{"formula": "Sr-site-substituted SrTiO3 in the perovskite structure (3 Ba per 4 f.u.)", "case": "lowest arrangement found, (001) film clamped to the lattice of LaNiO3, space group P4mm, pseudocubic axes a ≤ b", "xc": "DFT-LDA", "remark": "the same calculation in r2SCAN+rVV10 missed its lab check; for one orientation of the dopants; the cell is polar, so this may be a frozen ferroelectric's response; r2SCAN+rVV10 missed a lab check of how strain shifts anatase's soft mode; omits the quantum motion that keeps real SrTiO3 non-polar", "soft-mode frequency along a [cm-1]": 188, "soft-mode frequency along b [cm-1]": 188, "soft-mode frequency along c [cm-1]": 172, "soft-mode share of the ionic permittivity along a": 0.12, "soft-mode share of the ionic permittivity along b": 0.12, "soft-mode share of the ionic permittivity along c": 0.53}
{"formula": "superlattice of alternating rutile TiO2 and SiO2 layers in the (001) orientation", "case": "7 + 1 cation planes per period, relaxed to zero stress, C2/m, axes of the ideal rutile cell chosen so that a ≤ b", "xc": "r2SCAN+rVV10", "remark": "this method missed its lab check; undoped rutile TiO2 comes out much too soft", "soft-mode frequency along a [cm-1]": 87, "soft-mode frequency along b [cm-1]": 87, "soft-mode frequency along c [cm-1]": 125, "soft-mode share of the ionic permittivity along a": 0.11, "soft-mode share of the ionic permittivity along b": 0.11, "soft-mode share of the ionic permittivity along c": 0.47}
{"formula": "rutile TiO2 with 1 Hf for Ti in 8 formula units", "case": "(101) film clamped to the lattice of IrO2, space group P-1, the ideal rutile cell's axes", "xc": "r2SCAN+rVV10", "remark": "this method missed its lab check; for one orientation of the dopants; r2SCAN+rVV10 missed a lab check of how strain shifts anatase's soft mode; undoped rutile TiO2 comes out much too soft", "soft-mode frequency along a [cm-1]": 46, "soft-mode frequency along b [cm-1]": 46, "soft-mode frequency along c [cm-1]": 46, "soft-mode share of the ionic permittivity along a": 0.52, "soft-mode share of the ionic permittivity along b": 0.40, "soft-mode share of the ionic permittivity along c": 0.19}
{"formula": "Be-alloyed rock-salt MgO containing 2 Be in place of Mg per 16 formula units", "case": "epitaxial (001) film, in-plane biaxial strain of +1%, single quasirandom supercell with P1 symmetry, a ≤ b in pseudocubic notation", "xc": "r2SCAN+rVV10", "remark": "this method missed its lab check; r2SCAN+rVV10 missed a lab check of how strain shifts anatase's soft mode", "soft-mode frequency along a [cm-1]": 410, "soft-mode frequency along b [cm-1]": 391, "soft-mode frequency along c [cm-1]": 471, "soft-mode share of the ionic permittivity along a": 0.10, "soft-mode share of the ionic permittivity along b": 0.14, "soft-mode share of the ionic permittivity along c": 0.12}
{"formula": "In/Sb co-substituted rutile TiO2 (1 In and 1 Sb per 8 f.u., each replacing one Ti)", "case": "most stable configuration found, cell and ions fully relaxed, Cm symmetry, ideal rutile axes (a ≤ b)", "xc": "r2SCAN+rVV10", "remark": "this method missed its lab check; the cell is polar, so this may be a frozen ferroelectric's response; undoped rutile TiO2 comes out much too soft", "soft-mode frequency along a [cm-1]": 85, "soft-mode frequency along b [cm-1]": 85, "soft-mode frequency along c [cm-1]": 80, "soft-mode share of the ionic permittivity along a": 0.29, "soft-mode share of the ionic permittivity along b": 0.29, "soft-mode share of the ionic permittivity along c": 0.47}
{"formula": "superlattice of alternating rutile TiO2 and GeO2 layers in the (001) orientation", "case": "2 + 2 cation planes per period, relaxed to zero stress, P-421m, axes of the ideal rutile cell chosen so that a ≤ b", "xc": "DFT-LDA", "remark": "the same calculation in r2SCAN+rVV10 missed its lab check; undoped rutile TiO2 comes out much too soft", "soft-mode frequency along a [cm-1]": 66, "soft-mode frequency along b [cm-1]": 66, "soft-mode frequency along c [cm-1]": 363, "soft-mode share of the ionic permittivity along a": 0.86, "soft-mode share of the ionic permittivity along b": 0.86, "soft-mode share of the ionic permittivity along c": 0.98}
{"formula": "8-formula-unit anatase TiO2 cell containing 2 substitutional Al_Ti and 2 interstitial Li_i", "case": "most stable ordering identified (P-4m2), optimized at zero stress, undistorted anatase axes labeled so that a ≤ b", "xc": "GGA-PBEsol", "remark": "the same calculation in r2SCAN+rVV10 missed its lab check", "soft-mode frequency along a [cm-1]": 52, "soft-mode frequency along b [cm-1]": 52, "soft-mode frequency along c [cm-1]": 164, "soft-mode share of the ionic permittivity along a": 0.59, "soft-mode share of the ionic permittivity along b": 0.59, "soft-mode share of the ionic permittivity along c": 0.43}
{"formula": "perovskite compound GdScO3", "case": "epitaxial (001) film, -2% in-plane biaxial strain, P21/m symmetry, axes a_pc ≤ b_pc", "xc": "DFT-LDA", "remark": "the same calculation in r2SCAN+rVV10 missed its lab check; r2SCAN+rVV10 missed a lab check of how strain shifts anatase's soft mode", "soft-mode frequency along a [cm-1]": 178, "soft-mode frequency along b [cm-1]": 78, "soft-mode frequency along c [cm-1]": 95, "soft-mode share of the ionic permittivity along a": 0.21, "soft-mode share of the ionic permittivity along b": 0.12, "soft-mode share of the ionic permittivity along c": 0.12}
{"formula": "rutile TiO2 with 2 Y for Ti and 1 O vacancy in 8 formula units", "case": "lowest arrangement found, (001) film at +2% biaxial strain, space group Imm2, the ideal rutile cell's axes a ≤ b", "xc": "DFT-LDA", "remark": "the same calculation in r2SCAN+rVV10 missed its lab check; r2SCAN+rVV10 missed a lab check of how strain shifts anatase's soft mode; undoped rutile TiO2 comes out much too soft", "soft-mode frequency along a [cm-1]": 219, "soft-mode frequency along b [cm-1]": 219, "soft-mode frequency along c [cm-1]": 142, "soft-mode share of the ionic permittivity along a": 0.31, "soft-mode share of the ionic permittivity along b": 0.31, "soft-mode share of the ionic permittivity along c": 0.14}
{"formula": "rutile TiO2 with 2 Sc_Ti and 2 H_i per 8-f.u. cell", "case": "stress-free P1 cell, most stable atomic arrangement found, axes from the ideal rutile unit cell (a ≤ b)", "xc": "GGA-PBEsol", "remark": "the same calculation in r2SCAN+rVV10 missed its lab check; undoped rutile TiO2 comes out much too soft", "soft-mode frequency along a [cm-1]": 114, "soft-mode frequency along b [cm-1]": 200, "soft-mode frequency along c [cm-1]": 267, "soft-mode share of the ionic permittivity along a": 0.15, "soft-mode share of the ionic permittivity along b": 0.19, "soft-mode share of the ionic permittivity along c": 0.37}
{"formula": "Ruddlesden-Popper Sr2TiO4 with 1 La for Sr and 1 Na for Sr in 4 formula units", "case": "lowest arrangement found, stress-free, space group Cm, the ideal Ruddlesden-Popper cell's axes a ≤ b", "xc": "DFT-LDA", "remark": "the same calculation in r2SCAN+rVV10 missed its lab check; the cell is polar, so this may be a frozen ferroelectric's response", "soft-mode frequency along a [cm-1]": 96, "soft-mode frequency along b [cm-1]": 149, "soft-mode frequency along c [cm-1]": 224, "soft-mode share of the ionic permittivity along a": 0.20, "soft-mode share of the ionic permittivity along b": 0.17, "soft-mode share of the ionic permittivity along c": 0.14}
{"formula": "perovskite CaTiO3 with 1 Ca replaced by Y and 1 Ti by Al in a supercell of 8 formula units", "case": "single stress-free SQS cell, P1, axes a_pc ≤ b_pc ≤ c_pc", "xc": "GGA-PBEsol", "remark": "the same calculation in r2SCAN+rVV10 missed its lab check; the cell is polar, so this may be a frozen ferroelectric's response", "soft-mode frequency along a [cm-1]": 75, "soft-mode frequency along b [cm-1]": 110, "soft-mode frequency along c [cm-1]": 120, "soft-mode share of the ionic permittivity along a": 0.61, "soft-mode share of the ionic permittivity along b": 0.54, "soft-mode share of the ionic permittivity along c": 0.37}
{"formula": "Ti-site-substituted SrTiO3 in the perovskite structure (1 Zr per 8 f.u.)", "case": "stress-free, space group R3, pseudocubic axes a ≤ b ≤ c", "xc": "DFT-LDA", "remark": "the same calculation in r2SCAN+rVV10 missed its lab check; the cell is polar, so this may be a frozen ferroelectric's response; omits the quantum motion that keeps real SrTiO3 non-polar", "soft-mode frequency along a [cm-1]": 137, "soft-mode frequency along b [cm-1]": 137, "soft-mode frequency along c [cm-1]": 137, "soft-mode share of the ionic permittivity along a": 0.23, "soft-mode share of the ionic permittivity along b": 0.23, "soft-mode share of the ionic permittivity along c": 0.23}
{"formula": "superlattice of alternating rutile TiO2 and HfO2 layers in the (110) orientation", "case": "cation planes per layer: 3 and 1 alternating, stress: 0, space group: Pm, axes: ideal rutile cell, a ≤ b", "xc": "GGA-PBEsol", "remark": "the same calculation in r2SCAN+rVV10 missed its lab check; the rutile cell can't hold a distortion that may lower it; the cell is polar, so this may be a frozen ferroelectric's response; undoped rutile TiO2 comes out much too soft", "soft-mode frequency along a [cm-1]": 141, "soft-mode frequency along b [cm-1]": 141, "soft-mode frequency along c [cm-1]": 66, "soft-mode share of the ionic permittivity along a": 0.65, "soft-mode share of the ionic permittivity along b": 0.65, "soft-mode share of the ionic permittivity along c": 0.33}
{"formula": "perovskite compound KNbO3", "case": "(001) film, biaxial ε_∥ = +1%, SG Amm2, pc axes a ≤ b", "xc": "GGA-PBEsol", "remark": "the same calculation in r2SCAN+rVV10 missed its lab check; the cell is polar, so this may be a frozen ferroelectric's response; r2SCAN+rVV10 missed a lab check of how strain shifts anatase's soft mode", "soft-mode frequency along a [cm-1]": 243, "soft-mode frequency along b [cm-1]": 243, "soft-mode frequency along c [cm-1]": 77, "soft-mode share of the ionic permittivity along a": 0.22, "soft-mode share of the ionic permittivity along b": 0.22, "soft-mode share of the ionic permittivity along c": 0.98}
{"formula": "perovskite BaTiO3 with 1 Al for Ti and 1 F for O in 8 formula units", "case": "lowest arrangement found, stress-free, space group Cm, pseudocubic axes a ≤ b ≤ c", "xc": "GGA-PBEsol", "remark": "the same calculation in r2SCAN+rVV10 missed its lab check; the cell is polar, so this may be a frozen ferroelectric's response", "soft-mode frequency along a [cm-1]": 93, "soft-mode frequency along b [cm-1]": 93, "soft-mode frequency along c [cm-1]": 163, "soft-mode share of the ionic permittivity along a": 0.11, "soft-mode share of the ionic permittivity along b": 0.11, "soft-mode share of the ionic permittivity along c": 0.26}
{"formula": "RP Ba3Ti2O7", "case": "(001) film at +2% biaxial strain, space group Fmm2, the ideal Ruddlesden-Popper cell's axes a ≤ b", "xc": "DFT-LDA", "remark": "the same calculation in r2SCAN+rVV10 missed its lab check; the cell is polar, so this may be a frozen ferroelectric's response; r2SCAN+rVV10 missed a lab check of how strain shifts anatase's soft mode", "soft-mode frequency along a [cm-1]": 148, "soft-mode frequency along b [cm-1]": 148, "soft-mode frequency along c [cm-1]": 184, "soft-mode share of the ionic permittivity along a": 0.36, "soft-mode share of the ionic permittivity along b": 0.36, "soft-mode share of the ionic permittivity along c": 0.34}
{"formula": "rutile polymorph of TiO2", "case": "(101) film strained 25% of the way to the lattice of SnO2, space group P1, the ideal rutile cell's axes", "xc": "r2SCAN+rVV10", "remark": "this method missed its lab check; its symmetry isn't settled; r2SCAN+rVV10 missed a lab check of how strain shifts anatase's soft mode; undoped rutile TiO2 comes out much too soft", "soft-mode frequency along a [cm-1]": 86, "soft-mode frequency along b [cm-1]": 78, "soft-mode frequency along c [cm-1]": 86, "soft-mode share of the ionic permittivity along a": 0.46, "soft-mode share of the ionic permittivity along b": 0.12, "soft-mode share of the ionic permittivity along c": 0.61}
{"formula": "rock-salt MgO with 5 Be for Mg in 16 formula units", "case": "lowest arrangement found, stress-free, space group P1, pseudocubic axes a ≤ b ≤ c", "xc": "r2SCAN+rVV10", "remark": "this method missed its lab check; the rock-salt cell is probably only metastable", "soft-mode frequency along a [cm-1]": 420, "soft-mode frequency along b [cm-1]": 420, "soft-mode frequency along c [cm-1]": 443, "soft-mode share of the ionic permittivity along a": 0.18, "soft-mode share of the ionic permittivity along b": 0.09, "soft-mode share of the ionic permittivity along c": 0.13}
{"formula": "RP Ba3Hf2O7", "case": "(001)-oriented film under 0% biaxial strain, space group I4/mmm, axes of the ideal Ruddlesden-Popper cell with a ≤ b", "xc": "DFT-LDA", "remark": "the same calculation in r2SCAN+rVV10 missed its lab check; r2SCAN+rVV10 missed a lab check of how strain shifts anatase's soft mode", "soft-mode frequency along a [cm-1]": 104, "soft-mode frequency along b [cm-1]": 104, "soft-mode frequency along c [cm-1]": 127, "soft-mode share of the ionic permittivity along a": 0.26, "soft-mode share of the ionic permittivity along b": 0.26, "soft-mode share of the ionic permittivity along c": 0.23}
{"formula": "Sr-site-substituted SrTiO3 in the perovskite structure (7 Ba per 8 f.u.)", "case": "one quasirandom cell at its zero-stress lattice parameters, R3m space group, pseudocubic axes ordered a ≤ b ≤ c", "xc": "DFT-LDA", "remark": "the same calculation in r2SCAN+rVV10 missed its lab check; the cell is polar, so this may be a frozen ferroelectric's response; omits the quantum motion that keeps real SrTiO3 non-polar", "soft-mode frequency along a [cm-1]": 145, "soft-mode frequency along b [cm-1]": 145, "soft-mode frequency along c [cm-1]": 145, "soft-mode share of the ionic permittivity along a": 0.53, "soft-mode share of the ionic permittivity along b": 0.53, "soft-mode share of the ionic permittivity along c": 0.53}
{"formula": "Si-doped rutile TiO2 (1 Si replacing Ti in 8 formula units)", "case": "epitaxial (001) film, misfit strain +2%, C2 symmetry, a ≤ b in the ideal rutile setting", "xc": "GGA-PBEsol", "remark": "the same calculation in r2SCAN+rVV10 missed its lab check; functionals disagree on how polar it is; the cell is polar, so this may be a frozen ferroelectric's response; r2SCAN+rVV10 missed a lab check of how strain shifts anatase's soft mode; undoped rutile TiO2 comes out much too soft", "soft-mode frequency along a [cm-1]": 87, "soft-mode frequency along b [cm-1]": 87, "soft-mode frequency along c [cm-1]": 119, "soft-mode share of the ionic permittivity along a": 0.13, "soft-mode share of the ionic permittivity along b": 0.13, "soft-mode share of the ionic permittivity along c": 0.22}
{"formula": "rutile TiO2 with 2 Al for Ti and 1 O vacancy in 16 formula units", "case": "lowest arrangement found, (101) film clamped to the lattice of SnO2, space group P1, the ideal rutile cell's axes", "xc": "r2SCAN+rVV10", "remark": "this method missed its lab check; the rutile cell can't hold a distortion that may lower it; for one orientation of the dopants; r2SCAN+rVV10 missed a lab check of how strain shifts anatase's soft mode; undoped rutile TiO2 comes out much too soft", "soft-mode frequency along a [cm-1]": 44, "soft-mode frequency along b [cm-1]": 44, "soft-mode frequency along c [cm-1]": 44, "soft-mode share of the ionic permittivity along a": 0.75, "soft-mode share of the ionic permittivity along b": 0.75, "soft-mode share of the ionic permittivity along c": 0.27}
{"formula": "perovskite BaTiO3 with 1 Y and 1 Nb both substituting for Ti per 8 formula units", "case": "lowest-energy config. found, stress = 0, SG Cm, pseudocubic a ≤ b ≤ c", "xc": "GGA-PBEsol", "remark": "the same calculation in r2SCAN+rVV10 missed its lab check; the cell is polar, so this may be a frozen ferroelectric's response", "soft-mode frequency along a [cm-1]": 130, "soft-mode frequency along b [cm-1]": 130, "soft-mode frequency along c [cm-1]": 134, "soft-mode share of the ionic permittivity along a": 0.18, "soft-mode share of the ionic permittivity along b": 0.18, "soft-mode share of the ionic permittivity along c": 0.15}
{"formula": "RP Sr5Ti4O13", "case": "(001) film at -1% biaxial strain, space group Ccce, the ideal Ruddlesden-Popper cell's axes a ≤ b", "xc": "r2SCAN+rVV10", "remark": "this method missed its lab check; r2SCAN+rVV10 missed a lab check of how strain shifts anatase's soft mode", "soft-mode frequency along a [cm-1]": 106, "soft-mode frequency along b [cm-1]": 106, "soft-mode frequency along c [cm-1]": 183, "soft-mode share of the ionic permittivity along a": 0.11, "soft-mode share of the ionic permittivity along b": 0.11, "soft-mode share of the ionic permittivity along c": 0.32}
{"formula": "rutile TiO2 with 2 Ti replaced by Sc and 1 oxygen vacancy in a supercell of 8 formula units", "case": "coherent epitaxial (101) film on RuO2, most stable of the arrangements tested, P1 structure, in the ideal rutile frame", "xc": "GGA-PBEsol", "remark": "the same calculation in r2SCAN+rVV10 missed its lab check; r2SCAN+rVV10 missed a lab check of how strain shifts anatase's soft mode; undoped rutile TiO2 comes out much too soft", "soft-mode frequency along a [cm-1]": 215, "soft-mode frequency along b [cm-1]": 215, "soft-mode frequency along c [cm-1]": 267, "soft-mode share of the ionic permittivity along a": 0.12, "soft-mode share of the ionic permittivity along b": 0.12, "soft-mode share of the ionic permittivity along c": 0.12}
{"formula": "perovskite SrTiO3 with 6 Hf for Ti in 8 formula units", "case": "one quasi-random cell, stress-free, space group P21, pseudocubic axes a ≤ b ≤ c", "xc": "DFT-LDA", "remark": "the same calculation in r2SCAN+rVV10 missed its lab check; the cell is polar, so this may be a frozen ferroelectric's response; omits the quantum motion that keeps real SrTiO3 non-polar", "soft-mode frequency along a [cm-1]": 107, "soft-mode frequency along b [cm-1]": 191, "soft-mode frequency along c [cm-1]": 165, "soft-mode share of the ionic permittivity along a": 0.11, "soft-mode share of the ionic permittivity along b": 0.29, "soft-mode share of the ionic permittivity along c": 0.24}
{"formula": "RP Sr2TiO4", "case": "(001)-oriented film under -2% biaxial strain, space group I4/mmm, axes of the ideal Ruddlesden-Popper cell with a ≤ b", "xc": "r2SCAN+rVV10", "remark": "this method missed its lab check; r2SCAN+rVV10 missed a lab check of how strain shifts anatase's soft mode", "soft-mode frequency along a [cm-1]": 179, "soft-mode frequency along b [cm-1]": 179, "soft-mode frequency along c [cm-1]": 219, "soft-mode share of the ionic permittivity along a": 0.36, "soft-mode share of the ionic permittivity along b": 0.36, "soft-mode share of the ionic permittivity along c": 0.33}
{"formula": "perovskite BaTiO3 with 4 Hf for Ti in 8 formula units", "case": "one quasi-random cell, stress-free, space group Cc, pseudocubic axes a ≤ b ≤ c", "xc": "r2SCAN+rVV10", "remark": "this method missed its lab check; the cell is polar, so this may be a frozen ferroelectric's response", "soft-mode frequency along a [cm-1]": 106, "soft-mode frequency along b [cm-1]": 159, "soft-mode frequency along c [cm-1]": 159, "soft-mode share of the ionic permittivity along a": 0.16, "soft-mode share of the ionic permittivity along b": 0.26, "soft-mode share of the ionic permittivity along c": 0.26}
{"formula": "Ga/Sb co-substituted rutile TiO2 (4 Ga and 4 Sb per 8 f.u., each replacing one Ti)", "case": "zero-stress geometry in P-421m, lowest-energy atomic arrangement found, directions of the perfect rutile cell, taking a ≤ b", "xc": "GGA-PBEsol", "remark": "the same calculation in r2SCAN+rVV10 missed its lab check; undoped rutile TiO2 comes out much too soft", "soft-mode frequency along a [cm-1]": 245, "soft-mode frequency along b [cm-1]": 245, "soft-mode frequency along c [cm-1]": 314}
{"formula": "Be/Ta co-substituted rutile TiO2 (1 Be and 2 Ta per 8 f.u., each replacing one Ti)", "case": "most stable configuration found, cell and ions fully relaxed, Cm symmetry, ideal rutile axes (a ≤ b)", "xc": "r2SCAN+rVV10", "remark": "this method missed its lab check; the rutile cell is partly reconstructed; the cell is polar, so this may be a frozen ferroelectric's response; undoped rutile TiO2 comes out much too soft", "soft-mode frequency along a [cm-1]": 92, "soft-mode frequency along b [cm-1]": 112, "soft-mode frequency along c [cm-1]": 206, "soft-mode share of the ionic permittivity along a": 0.10, "soft-mode share of the ionic permittivity along b": 0.67, "soft-mode share of the ionic permittivity along c": 0.20}
{"formula": "rutile TiO2 with 1 Al_Ti and 1 H_i per 8-f.u. cell", "case": "(110) film with in-plane lattice fixed to SnO2, most favorable arrangement found, P1 symmetry, a ≤ b in the ideal rutile frame", "xc": "DFT-LDA", "remark": "the same calculation in r2SCAN+rVV10 missed its lab check; the cell is polar, so this may be a frozen ferroelectric's response; r2SCAN+rVV10 missed a lab check of how strain shifts anatase's soft mode; undoped rutile TiO2 comes out much too soft", "soft-mode frequency along a [cm-1]": 81, "soft-mode frequency along b [cm-1]": 62, "soft-mode frequency along c [cm-1]": 81, "soft-mode share of the ionic permittivity along a": 0.10, "soft-mode share of the ionic permittivity along b": 0.22, "soft-mode share of the ionic permittivity along c": 0.15}